{"formula": "CdFe3S4", "sg": "P-43m", "xc": "r2SCAN, by a search for non-collinear orders", "net magnetic moment (non-collinear calculation) [μB per formula unit]": 0.00}
{"formula": "NaCo2InS4", "sg": "P-3m1", "xc": "r2SCAN, by a search for non-collinear orders", "net magnetic moment (non-collinear calculation) [μB per formula unit]": 0.00}
{"formula": "hexagonal MnScO₃", "xc": "r2SCAN, by a search for non-collinear orders", "net magnetic moment (non-collinear calculation) [μB per formula unit]": 0.00}
{"formula": "monoclinic Na₂Mn₅Ge₂O₁₀", "sg": "C2", "xc": "r2SCAN+U, by a search for non-collinear orders", "net magnetic moment (non-collinear calculation) [μB per formula unit]": 2.78}
{"formula": "inverse spinel copper ferrite", "sg": "Imma", "xc": "r2SCAN, by a search for non-collinear orders", "net magnetic moment (non-collinear calculation) [μB per formula unit]": 1.00}
{"formula": "trigonal Na₃MnScO₃F₂", "sg": "P3m1", "xc": "r2SCAN+U, by a search for non-collinear orders", "net magnetic moment (non-collinear calculation) [μB per formula unit]": 0.00}